DFT results

Task: estimate the r²SCAN result for F at the coincidence interface of Ru(0001) with N-terminated TiN(111) (one solute atom per 1.01 nm², matched at 16:13 surface cells, rotated by 13.9°, TiN strained by 0.3% and 0.3%) (remark: not checked against measurements; an idealized interface, with no sites tried inside the TiN).
Answer: free-surface segregation energy from a substitutional site in bulk Ru (negative if bound) (solute on the Ru fracture surface) -5.02 eV

Task: estimate the r²SCAN result for P at the coincidence interface of Ru(0001) with N-terminated wurtzite AlN(000-1) (one solute atom per 0.76 nm², matched at 4:3 surface cells, rotated by 30°, AlN strained by 0.5% and 0.5%) (remark: not checked against measurements; an idealized interface, with no sites tried inside the AlN).
Answer: free-surface segregation energy from a substitutional site in bulk Ru (negative if bound) (solute on the Ru fracture surface) -2.61 eV